the (332)/[1-10] symmetric tilt GB of β-Sn was studied in r²SCAN (remark: not checked against measurements), where its ideal work of cleavage of the bulk crystal on the GB planes equals 1.09 J/m2.